DFT results

- AlTa4TiW2 (space group P4/mmm), 2 + 2 superlattice: LDA DOS within ~0.4 eV of EF 0.969 states/eV per atom